Computed values

PBEsol predicts that Zr₃HfS₈ (space group No. 115) has an average volume per atom of 19.9 Å3/atom. PBEsol predicts that CdPO₃ (space group No. 146) (-1.2% [0001] uniaxial strain) has an average volume per atom of 16.4 Å3/atom. PBE+U predicts that Eu₅Cl₂Br₈ (space group No. 85) has an average volume per atom of 31.6 Å3/atom. PBE predicts that ZrHf3O8 (space group P-4m2) has an average volume per atom of 14.3 Å3/atom.